First-principles data

| compound | symmetry | case | theory | remark | result | measured |
|---|---|---|---|---|---|---|
| NbWMo2 | Fm-3m | - | PET-MAD-S 1.6 (machine-learned potential) | - | average volume per atom 16.3 Å^3/atom | - |
| AlBAs2 | P-4m2 | +1% uniaxial strain along [100] | PBEsol | - | calculated band gap 0.49 eV | - |
| VTaN2 | #44 | - | PBEsol | - | average volume per atom 9.6 Å^3/atom | - |
| LaH3 | #225 | - | PBEsol | - | ΔHf -0.65 eV/atom | - |
| zinc blende CdS | - | - | PET-OMAD-S (machine-learned potential) | - | G_VRH 16.58 GPa; Young's modulus (Voigt–Reuss–Hill average) 45.54 GPa; C11 72.16 GPa; C12 53.96 GPa; C44 24.74 GPa; highest phonon frequency at q = 0 for the cell used in the calculation 279.0 cm-1 | CdS (hexagonal, P63mc): shear modulus = 15 GPa (293 K, polycrystal average from single-crystal data), Young's modulus = 42 GPa (293 K, polycrystal average from single-crystal data) |
| NbRuPtAl | #99 | - | r2SCAN | - | average volume per atom 14.9 Å^3/atom | - |
| Ru3Al | #225 | - | MACE-MPA-0 (machine-learned potential) | - | ΔHf -0.04 eV/atom | - |
| 6H-SiC | P63mc | +3% uniaxial strain along [0001], other dimensions held | Tersoff (force field) | - | strain energy per atom 15.30 meV atom⁻¹; axial stress under uniaxial loading (tensile positive) 15.80 GPa | - |
| O3-NaScO2 | R-3m | +2% biaxial strain in the (0001) plane, other dimensions held | PW91 | doubtful | harmonic mean of the directional hole effective masses 1.002 m_0 | - |
| NaCl-type LaS | - | ε_biax = -0.8% in the (001) plane | PET-OMat-S (machine-learned potential) | without LO-TO splitting | highest phonon wavenumber at q = 0 (without LO–TO splitting) 262 cm-1 | - |
| Ag2CuAl | #119 | - | r2SCAN | - | C44 54.68 GPa; isotropically averaged Drude plasma energy 8.472 eV; bare in-plane plasma frequency ωp,ab 8.847 eV; ħω_p,c 7.667 eV; bulk resistivity × MFP, directional mean 8.501 10⁻¹⁶ Ω m²; in-plane ρλ product 7.905 10⁻¹⁶ Ω m² | - |
| ordered Hf0.5Ti0.5Ge | #123 | - | LDA | - | average volume per atom 17.7 Å^3/atom | - |